Relaxed structures from a DFT study of SiH2Cl adsorbed on Si-terminated tetragonal MoSi2(112) precovered with 9.7 CO per nm²

They can include metastable forms and reference structures, such as a clean host or a free molecule. Learned potentials proposed many of the starting structures, and made any amorphous part.

A slab (C12ClH2Mo24O12Si61), relaxed in rev-vdW-DF2 with the first 48 atoms held:
112
Lattice="12.8556 0 0 -3.222 9.6417 0 0 0 25" pbc="T T F"
Si 3.178 3.18 6
Si 9.606 3.18 6
Si -0.039 6.394 6
Si 6.389 6.394 6
Si 3.172 9.608 6
Si 9.6 9.608 6
Si 5.609 2.397 6.673
Si 12.036 2.397 6.673
Si 2.392 5.611 6.673
Si 8.82 5.611 6.673
Si -0.825 8.825 6.673
Si 5.603 8.825 6.673
Mo 1.581 1.583 7.321
Mo 8.009 1.583 7.321
Mo 4.793 4.797 7.321
Mo 11.22 4.797 7.321
Mo 1.576 8.011 7.321
Mo 8.004 8.011 7.321
Si 3.982 0.769 7.968
Si 10.41 0.769 7.968
Si 0.765 3.983 7.968
Si 7.193 3.983 7.968
Si 3.977 7.197 7.968
Si 10.404 7.197 7.968
Si 3.196 3.199 8.641
Si 9.624 3.199 8.641
Si -0.02 6.413 8.641
Si 6.407 6.413 8.641
Si 3.191 9.627 8.641
Si 9.619 9.627 8.641
Mo 5.597 2.385 9.289
Mo 12.024 2.385 9.289
Mo 2.38 5.599 9.289
Mo 8.808 5.599 9.289
Mo -0.836 8.813 9.289
Mo 5.591 8.813 9.289
Si 1.57 1.571 9.937
Si 7.997 1.571 9.937
Si 4.781 4.785 9.937
Si 11.209 4.785 9.937
Si 1.564 7.999 9.937
Si 7.992 7.999 9.937
Si 4 0.787 10.609
Si 10.428 0.787 10.609
Si 0.784 4.001 10.609
Si 7.212 4.001 10.609
Si 3.995 7.215 10.609
Si 10.423 7.215 10.609
Mo 3.227 3.177 11.325
Mo 9.591 3.168 11.318
Mo -0.044 6.43 11.325
Mo 6.392 6.422 11.292
Mo 3.161 9.614 11.33
Mo 9.627 9.611 11.266
Si 5.526 8.911 11.811
Si 5.613 2.388 11.939
Si 2.377 5.59 11.936
Si 8.843 5.558 11.905
Si 12.021 2.381 11.957
Si -0.819 8.819 11.952
Si 8.181 8.012 12.42
Si 4.838 4.824 12.558
Si 1.571 1.575 12.686
Si 8.032 1.596 12.687
Si 11.233 4.806 12.665
Si 1.571 8.004 12.66
Mo 0.787 3.985 13.115
Mo 10.419 0.723 13.225
Mo 7.238 4.073 13.324
Mo -2.416 7.249 13.297
Mo 4.008 0.826 13.367
Mo 3.968 7.162 13.383
Si 12.786 0.009 13.789
Si 6.319 7.9 13.813
Si 9.816 3.123 13.868
Si 3.124 3.185 13.868
Si 0.034 6.259 13.877
Si 3.176 9.593 13.861
Si 8.133 6.314 14.344
Si 5.58 2.669 14.639
Si 2.498 5.332 14.647
Si -0.979 9.048 14.676
Si -0.117 2.33 14.78
Si 5.614 5.566 14.867
C 10.037 0.506 15.21
C 8.066 3.804 15.163
C 10.5 6.647 15.227
C 0.267 7.667 15.293
C 3.799 7.694 15.326
C 4.106 0.731 15.381
C 6.705 1.287 15.44
C 11.155 3.234 15.542
C 7.123 6.446 16.024
C 5.191 4.011 16.057
O 9.869 0.364 16.345
O 8.261 3.747 16.32
O 0.892 7.526 16.317
C 1.424 0.059 16.368
C 0.261 1.213 16.397
O 10.542 6.377 16.357
O 4.222 0.701 16.54
O 7.219 1.087 16.484
O 3.823 7.927 16.465
O 10.899 3.606 16.627
Si 1.842 5.143 16.935
H 0.361 5.171 17.036
O 7.152 6.894 17.12
O 5.202 3.946 17.245
O 12.4 1.238 17.357
Cl 2.292 3.133 17.363
O -1.562 9.153 17.407
H 2.577 5.955 17.932

A slab (C12ClH2Mo24O12Si61), relaxed in rev-vdW-DF2 with the first 48 atoms held:
112
Lattice="12.8556 0 0 -3.222 9.6417 0 0 0 25" pbc="T T F"
Si 3.178 3.18 6
Si 9.606 3.18 6
Si -0.039 6.394 6
Si 6.389 6.394 6
Si 3.172 9.608 6
Si 9.6 9.608 6
Si 5.609 2.397 6.673
Si 12.036 2.397 6.673
Si 2.392 5.611 6.673
Si 8.82 5.611 6.673
Si -0.825 8.825 6.673
Si 5.603 8.825 6.673
Mo 1.581 1.583 7.321
Mo 8.009 1.583 7.321
Mo 4.793 4.797 7.321
Mo 11.22 4.797 7.321
Mo 1.576 8.011 7.321
Mo 8.004 8.011 7.321
Si 3.982 0.769 7.968
Si 10.41 0.769 7.968
Si 0.765 3.983 7.968
Si 7.193 3.983 7.968
Si 3.977 7.197 7.968
Si 10.404 7.197 7.968
Si 3.196 3.199 8.641
Si 9.624 3.199 8.641
Si -0.02 6.413 8.641
Si 6.407 6.413 8.641
Si 3.191 9.627 8.641
Si 9.619 9.627 8.641
Mo 5.597 2.385 9.289
Mo 12.024 2.385 9.289
Mo 2.38 5.599 9.289
Mo 8.808 5.599 9.289
Mo -0.836 8.813 9.289
Mo 5.591 8.813 9.289
Si 1.57 1.571 9.937
Si 7.997 1.571 9.937
Si 4.781 4.785 9.937
Si 11.209 4.785 9.937
Si 1.564 7.999 9.937
Si 7.992 7.999 9.937
Si 4 0.787 10.609
Si 10.428 0.787 10.609
Si 0.784 4.001 10.609
Si 7.212 4.001 10.609
Si 3.995 7.215 10.609
Si 10.423 7.215 10.609
Mo 3.227 3.174 11.314
Mo 9.587 3.172 11.316
Mo -0.048 6.407 11.284
Mo 6.393 6.418 11.294
Mo -3.217 9.625 11.329
Mo 3.169 9.618 11.324
Si 5.526 8.894 11.82
Si 5.608 2.387 11.931
Si 12.032 2.393 11.907
Si 2.366 5.598 11.928
Si 8.822 5.562 11.894
Si -0.807 8.795 11.931
Si 8.182 8 12.429
Si 4.816 4.821 12.548
Si 1.608 1.599 12.624
Si 11.229 4.818 12.607
Si 8.007 1.555 12.674
Si 1.53 7.93 12.78
Mo 0.781 3.966 13.087
Mo 4.019 0.828 13.342
Mo 10.468 0.785 13.306
Mo -2.404 7.224 13.29
Mo 7.22 4.061 13.356
Mo 3.991 7.178 13.364
Si 9.615 3.146 13.808
Si 6.34 7.927 13.839
Si 3.074 3.142 13.913
Si 3.177 9.591 13.874
Si 9.569 9.625 13.905
Si -0.027 6.126 13.989
Si 8.136 6.281 14.349
Si -0.621 8.678 14.537
Si -0.531 2.491 14.648
Si 2.52 5.327 14.57
Si 5.521 2.641 14.656
Si 5.589 5.563 14.853
C 7.837 3.76 15.245
C 10.002 0.604 15.266
C 10.861 3.609 15.287
C 10.33 6.917 15.295
C 3.887 7.676 15.324
C 4.013 0.658 15.356
C 0.337 7.306 15.382
C -1.987 9.63 15.432
C 6.614 1.242 15.499
C 5.094 4.028 16.047
C 7.097 6.453 16.01
O 10.659 4.22 16.294
O 9.804 0.512 16.403
O 8.047 3.659 16.39
O 1.138 7.25 16.379
O 4.034 0.618 16.521
O 10.309 6.895 16.457
O 3.985 7.893 16.462
O 0.976 0.239 16.586
O 7.054 1.014 16.571
C -0.317 2.032 16.596
Cl 2.124 3.124 16.842
Si 1.67 5.436 16.774
H 0.241 5.094 16.987
O 7.125 6.922 17.099
O 5.003 3.976 17.231
O 12.088 2.104 17.644
H 2.537 5.779 17.922

A slab (C12ClH2Mo24O12Si61), relaxed in rev-vdW-DF2 with the first 48 atoms held:
112
Lattice="12.8556 0 0 -3.222 9.6417 0 0 0 25" pbc="T T F"
Si 3.178 3.18 6
Si 9.606 3.18 6
Si -0.039 6.394 6
Si 6.389 6.394 6
Si 3.172 9.608 6
Si 9.6 9.608 6
Si 5.609 2.397 6.673
Si 12.036 2.397 6.673
Si 2.392 5.611 6.673
Si 8.82 5.611 6.673
Si -0.825 8.825 6.673
Si 5.603 8.825 6.673
Mo 1.581 1.583 7.321
Mo 8.009 1.583 7.321
Mo 4.793 4.797 7.321
Mo 11.22 4.797 7.321
Mo 1.576 8.011 7.321
Mo 8.004 8.011 7.321
Si 3.982 0.769 7.968
Si 10.41 0.769 7.968
Si 0.765 3.983 7.968
Si 7.193 3.983 7.968
Si 3.977 7.197 7.968
Si 10.404 7.197 7.968
Si 3.196 3.199 8.641
Si 9.624 3.199 8.641
Si -0.02 6.413 8.641
Si 6.407 6.413 8.641
Si 3.191 9.627 8.641
Si 9.619 9.627 8.641
Mo 5.597 2.385 9.289
Mo 12.024 2.385 9.289
Mo 2.38 5.599 9.289
Mo 8.808 5.599 9.289
Mo -0.836 8.813 9.289
Mo 5.591 8.813 9.289
Si 1.57 1.571 9.937
Si 7.997 1.571 9.937
Si 4.781 4.785 9.937
Si 11.209 4.785 9.937
Si 1.564 7.999 9.937
Si 7.992 7.999 9.937
Si 4 0.787 10.609
Si 10.428 0.787 10.609
Si 0.784 4.001 10.609
Si 7.212 4.001 10.609
Si 3.995 7.215 10.609
Si 10.423 7.215 10.609
Mo -0.018 6.421 11.23
Mo 3.209 3.189 11.324
Mo 9.625 3.171 11.258
Mo 6.378 6.382 11.284
Mo 3.169 9.623 11.314
Mo 9.601 9.62 11.297
Si 12.023 2.39 11.869
Si 5.609 2.452 11.906
Si 2.352 5.56 11.938
Si -0.83 8.802 11.919
Si 5.554 8.79 11.903
Si 8.874 5.593 11.967
Si 1.561 1.602 12.534
Si 8.043 1.557 12.59
Si -1.594 4.948 12.613
Si 8.026 7.972 12.612
Si 1.527 8.066 12.574
Si 4.703 4.806 12.866
Mo 0.695 3.914 13.146
Mo 7.392 3.941 13.231
Mo -2.397 7.295 13.226
Mo 10.43 0.808 13.296
Mo 4.009 0.879 13.295
Mo 3.849 7.307 13.464
Si 9.744 3.25 13.722
Si 12.777 0.025 13.822
Si 6.366 0.075 13.85
Si 6.715 6.226 13.844
Si 2.817 3.165 14.016
Si 5.628 2.666 14.442
C 11.382 4.038 14.442
Si 1.523 5.939 14.367
Si 6.147 8.481 14.412
Si -0.548 8.738 14.489
Si -0.565 2.372 14.725
C 4.317 3.96 14.771
Si -0.794 6.296 14.943
C 9.502 7.031 14.974
C 9.811 1.191 15.153
C 7.765 4.092 15.202
C 3.786 1.058 15.279
C 3.205 7.802 15.28
C -2.036 9.544 15.391
Si 5.059 6.271 15.471
C 6.501 1.388 15.552
O -1.467 4.88 15.565
O 4.42 4.783 15.911
O 8.977 6.956 16.01
C 1.774 5.569 16.221
C -0.322 7.57 16.238
O 9.49 1.447 16.25
C 5.869 7.813 16.326
O 2.779 8.13 16.331
O 3.717 1.18 16.44
O 7.927 4.179 16.352
O -2.424 9.559 16.526
O 6.825 1.129 16.655
Si -0.684 2.227 17.15
O -0.01 7.88 17.335
O 1.793 5.497 17.362
O 6.152 8.236 17.398
H 11.65 0.933 17.644
H 11.299 3.354 17.571
Cl 1.193 2.577 17.944

A slab (C12ClH2Mo24O12Si61), relaxed in rev-vdW-DF2 with the first 48 atoms held:
112
Lattice="12.8556 0 0 -3.222 9.6417 0 0 0 25" pbc="T T F"
Si 3.178 3.18 6
Si 9.606 3.18 6
Si -0.039 6.394 6
Si 6.389 6.394 6
Si 3.172 9.608 6
Si 9.6 9.608 6
Si 5.609 2.397 6.673
Si 12.036 2.397 6.673
Si 2.392 5.611 6.673
Si 8.82 5.611 6.673
Si -0.825 8.825 6.673
Si 5.603 8.825 6.673
Mo 1.581 1.583 7.321
Mo 8.009 1.583 7.321
Mo 4.793 4.797 7.321
Mo 11.22 4.797 7.321
Mo 1.576 8.011 7.321
Mo 8.004 8.011 7.321
Si 3.982 0.769 7.968
Si 10.41 0.769 7.968
Si 0.765 3.983 7.968
Si 7.193 3.983 7.968
Si 3.977 7.197 7.968
Si 10.404 7.197 7.968
Si 3.196 3.199 8.641
Si 9.624 3.199 8.641
Si -0.02 6.413 8.641
Si 6.407 6.413 8.641
Si 3.191 9.627 8.641
Si 9.619 9.627 8.641
Mo 5.597 2.385 9.289
Mo 12.024 2.385 9.289
Mo 2.38 5.599 9.289
Mo 8.808 5.599 9.289
Mo -0.836 8.813 9.289
Mo 5.591 8.813 9.289
Si 1.57 1.571 9.937
Si 7.997 1.571 9.937
Si 4.781 4.785 9.937
Si 11.209 4.785 9.937
Si 1.564 7.999 9.937
Si 7.992 7.999 9.937
Si 4 0.787 10.609
Si 10.428 0.787 10.609
Si 0.784 4.001 10.609
Si 7.212 4.001 10.609
Si 3.995 7.215 10.609
Si 10.423 7.215 10.609
Mo 3.201 3.181 11.312
Mo 9.588 3.175 11.306
Mo -0.048 6.415 11.305
Mo 6.43 6.418 11.335
Mo 3.162 9.626 11.313
Mo 9.626 9.621 11.253
Si 8.908 5.541 11.809
Si -0.828 8.827 11.809
Si 5.588 2.404 11.913
Si 2.379 5.58 11.911
Si 12.009 2.389 11.977
Si 5.545 8.794 12.021
Si 7.978 8.242 12.443
Si 1.578 1.64 12.596
Si 1.577 8.008 12.649
Si 7.972 1.583 12.661
Si 4.814 4.838 12.654
Si 11.233 4.803 12.663
Mo 0.752 4.008 13.197
Mo 10.401 7.209 13.241
Mo 3.992 0.828 13.331
Mo 10.369 0.841 13.28
Mo 7.257 3.979 13.309
Mo 3.93 7.202 13.274
Si 7.822 6.375 13.793
Si -2.827 9.616 13.81
Si 9.679 3.335 13.855
Si -0.114 6.349 13.859
Si 3.143 9.624 13.875
Si 2.967 3.356 14.016
Si -0.663 8.696 14.421
Si 5.557 2.573 14.522
Si 2.095 5.904 14.571
C 12.01 0.788 14.894
C 9.295 1.081 14.948
Si 5.528 6.004 14.877
Si -0.381 2.625 15.016
Si 7.293 8.578 15.04
C 9.97 6.621 15.106
C 3.96 7.899 15.143
C 3.486 1.205 15.22
C 4.306 3.76 15.175
C 7.498 3.967 15.311
C 10.787 3.391 15.61
C 6.202 1.198 15.663
O 4.679 4.883 15.849
O 8.393 9.492 15.949
O 8.819 1.199 16.012
O 9.776 6.337 16.22
C 6.462 7.159 16.201
C -1.126 8.661 16.226
O 3.921 8.069 16.316
O 3.208 1.295 16.363
O 7.598 3.98 16.469
O 10.338 3.653 16.678
O 6.133 0.806 16.772
C 0.339 2.403 16.846
Si 1.783 6.283 16.898
H 1.501 7.721 17.165
Cl -0.05 5.353 17.326
O 6.819 6.952 17.322
O -1.45 8.526 17.319
H 2.795 5.716 17.826
O 0.643 2.004 17.866

A slab (C12Mo24O12Si60), relaxed in rev-vdW-DF2 with the first 48 atoms held:
108
Lattice="12.8556 0 0 -3.222 9.6417 0 0 0 25" pbc="T T F"
Si 3.178 3.18 6
Si 9.606 3.18 6
Si -0.039 6.394 6
Si 6.389 6.394 6
Si 3.172 9.608 6
Si 9.6 9.608 6
Si 5.609 2.397 6.673
Si 12.036 2.397 6.673
Si 2.392 5.611 6.673
Si 8.82 5.611 6.673
Si -0.825 8.825 6.673
Si 5.603 8.825 6.673
Mo 1.581 1.583 7.321
Mo 8.009 1.583 7.321
Mo 4.793 4.797 7.321
Mo 11.22 4.797 7.321
Mo 1.576 8.011 7.321
Mo 8.004 8.011 7.321
Si 3.982 0.769 7.968
Si 10.41 0.769 7.968
Si 0.765 3.983 7.968
Si 7.193 3.983 7.968
Si 3.977 7.197 7.968
Si 10.404 7.197 7.968
Si 3.196 3.199 8.641
Si 9.624 3.199 8.641
Si -0.02 6.413 8.641
Si 6.407 6.413 8.641
Si 3.191 9.627 8.641
Si 9.619 9.627 8.641
Mo 5.597 2.385 9.289
Mo 12.024 2.385 9.289
Mo 2.38 5.599 9.289
Mo 8.808 5.599 9.289
Mo -0.836 8.813 9.289
Mo 5.591 8.813 9.289
Si 1.57 1.571 9.937
Si 7.997 1.571 9.937
Si 4.781 4.785 9.937
Si 11.209 4.785 9.937
Si 1.564 7.999 9.937
Si 7.992 7.999 9.937
Si 4 0.787 10.609
Si 10.428 0.787 10.609
Si 0.784 4.001 10.609
Si 7.212 4.001 10.609
Si 3.995 7.215 10.609
Si 10.423 7.215 10.609
Mo 6.375 0 11.301
Mo 3.185 3.176 11.329
Mo 9.604 3.178 11.283
Mo -0.016 6.395 11.3
Mo 6.421 6.411 11.307
Mo 9.621 9.606 11.251
Si -0.819 8.828 11.796
Si 5.604 2.436 11.921
Si 12.012 2.357 11.96
Si 2.41 5.591 12.016
Si 8.836 5.618 11.969
Si 5.591 8.813 11.997
Si 1.559 1.562 12.594
Si 7.995 1.584 12.619
Si 11.222 4.824 12.575
Si 1.596 8.008 12.59
Si 8.068 8.058 12.631
Si 4.745 4.816 12.83
Mo 10.393 0.851 13.234
Mo 0.711 3.93 13.191
Mo 7.29 3.974 13.216
Mo -2.357 7.24 13.187
Mo 3.949 7.293 13.228
Mo 4.024 0.841 13.31
Si 9.634 3.366 13.794
Si 6.67 6.357 13.835
Si -2.844 9.55 13.821
Si 6.454 0.012 13.878
Si 2.918 3.221 13.925
Si -0.084 6.242 13.899
Si -0.435 8.531 14.31
Si 5.632 2.627 14.518
C 4.349 3.989 14.792
C 11.951 0.646 14.911
C 9.372 1.264 14.911
Si -0.493 2.487 14.942
C 9.725 6.826 15.008
C 3.008 7.422 14.979
Si 6.964 8.603 14.981
C 3.498 1.203 15.2
C 7.567 4.186 15.197
C 10.873 3.648 15.342
Si 4.98 6.419 15.381
Si 1.158 4.746 15.48
C 6.284 1.204 15.615
O 4.389 4.904 15.842
O 8.195 9.388 15.885
O 8.935 1.468 15.983
O 2.361 7.508 15.975
O 9.286 6.71 16.073
C -0.53 8.201 16.173
O 3.211 1.351 16.331
O 10.742 4.383 16.285
O 7.677 4.277 16.353
C 5.753 7.815 16.438
O 6.272 0.781 16.723
C 0.479 3.107 16.679
O -0.634 7.934 17.278
O 5.725 8.203 17.566
O 0.727 2.683 17.735
